[HSE06] baddeleyite-type HfO₂, N_{O} center, O site surrounded by 3 Hf atoms averaging 2.08 Å away, m_tot(q = +5) = 0 μB, m_tot(q = +4) = 1 μB (remark: it has rearranged away from the named sites; an unsure charge correction; the host also self-traps holes; such barriers missed their lab check, and real ones can be far lower): ΔE_b for hole capture, q = +4 (classical, from potential energy curves along the configuration coordinate) = 0.14 eV, non-radiative hole-capture barrier by Marcus theory, starting from charge state +4 = 0.13 eV